Calculated properties

Crystal & Symmetry & Theory & Remark & Density [g/cc] \\
\hline
ZnIn9Bi2 & P4/mmm & r2SCAN & - & 7.83 \\
LaCuAuSn$_2$ & P4/nmm & r2SCAN & - & 9.28 \\
Ba11Bi9O30 & P-1 & r2SCAN & - & 7.67 \\
CuMnP2Se6 & C2 & r2SCAN+rVV10 & - & 4.80 \\
CeHg$_3$ & P6$_3$/mmc & r2SCAN & - & 12.2 \\
(NH$_4$)$_3$Ta$_2$(NH)$_3$Cl$_7$ & Cmcm & r2SCAN+rVV10 & - & 2.95 \\
MgZr2F10 & C2/c & r2SCAN & - & 3.82 \\
Ba2SrIrO6 & Fm-3m & r2SCAN & - & 6.87 \\
Li$_3$(NH$_3$)$_{12}$AsSe$_4$ & I$\bar{4}$3m & r2SCAN+rVV10 & - & 1.90 \\
Zr2C & Pnma & r2SCAN & - & 6.21 \\
BaSr$_8$ & I4/mmm & r2SCAN & - & 2.65 \\
MgRhPtIn & F-43m & r2SCAN & elastically unstable & 11.3 \\
MnZrTaO$_6$ & P4$_2$nm & r2SCAN+U & - & 6.63 \\
Rb$_2$BaNp$_2$O$_7$ & I4/mmm & r2SCAN & - & 6.86 \\
SrFeIrP2 & I-4m2 & r2SCAN & - & 7.27 \\
ErSb & Pm-3m & r2SCAN+rVV10 & elastically unstable & 9.18 \\